First-principles data

| crystal | space group | theory | result |
|---|---|---|---|
| TlAg2GaSe4 | I-4, tetragonal | HSE | calculated least direct gap 0.65 eV; calculated band gap with spin-orbit coupling 0.58 eV |
| dinickel trioxide | R-3c, rhombohedral | r²SCAN | largest atomic moment 0.94 μB; magnetisation 0.52 T; size of the spin polarisation at Fermi level 100 %; lead of parallel spins over the best other order 8 meV per magnetic atom |